Simulation summary

Calculations on CdInSbSe (space group No. 160) with HISS yield a computed direct band gap of 0.686 eV.